r2SCAN+rVV10 predicts that BiInS (C2/m) has an In–S nearest-neighbor distance of 2.57 angstrom and a Bi–In nearest-neighbor distance of 2.85 angstrom.
r²SCAN predicts that an isolated Al impurity in Nb2C (Pnma) (remark: it replaces Nb) has an enthalpy of solution at saturation of 1.88 eV and a volume change of -2.3 Å³ per solute atom.